Calculated properties

An O atom (bonded to 1 In and 2 Zn; 3.28 Å from the defect) at interstitial H (charge +1; as a hydroxyl; nearest metals In at 2.6 Å, In at 2.6 Å, In at 3.0 Å, Ga at 3.0 Å and Zn at 3.3 Å) in underdense amorphous InGaZnO4 of density 4.75 g/cm³ was studied in DFT (r2SCAN) (remark: not checked against measurements; a learned potential made the glass; without the cell's charged background, about 0.2 eV higher per unit of positive charge; with the core hole its sign may differ), where its initial-state contribution to the O 1s binding energy shift from the average over O atoms in the defect-free film equals -0.15 eV and its O 1s binding energy shift without final-state effects, relative to the same atom in the absence of the defect equals -0.08 eV.